Simulation summary

tetragonal iron trigallide (FeGa3) [P42/mnm], Se_Ga (3-fold site), 1 in 24
functional: DFT (LDA)
remark: doubtful: the moment doesn't fit the electron count, so bands are partly filled on this k-mesh
calculated gap between filled and empty levels: 0.000 eV